DFT results

Q: What does r²SCAN+rVV10, from the Fermi surface give for Ba5SbTe2I2 in C2/m?
A: The mean plasma frequency is 2.30 eV.